Simulation summary

r2SCAN molecular dynamics gives one impact of a neutral 15 eV He atom on adsorbate-free W(100) (perpendicular impact on a slab at 0 K, lateral offsets of 0.93 Å from an uppermost W and 1.44 Å from W lying 1.5 Å below the top, depth positive below the highest host atom) (remark: one trajectory, not a mean) a potential energy change at 0.5 fs of 0.03 eV, a potential energy change at 2.9 fs of 0.10 eV, a potential energy change at 5.3 fs of 0.28 eV, a potential energy change at 7.8 fs of 1.08 eV, a potential energy change at 10.5 fs of 6.79 eV and a potential energy change at 13.6 fs of 3.62 eV.

r2SCAN molecular dynamics gives one impact of a neutral 50 eV Ar atom on clean Si(100)-p(2×2) (buckled dimers) + 13.5 F/nm² (incident at 75° from the normal, on a line that passes 1.42 Å from F 0.9 Å above the top and 1.69 Å from F 0.3 Å above the top, slab at 0 K, depths below the host's highest atom, negative above it) (remark: one trajectory, not a mean) a potential energy change at 0.8 fs of -0.02 eV, a potential energy change at 5 fs of -0.03 eV, a potential energy change at 9.2 fs of 0.00 eV, a potential energy change at 13.4 fs of 0.21 eV, a potential energy change at 17.6 fs of 0.67 eV and a potential energy change at 21.8 fs of 0.91 eV.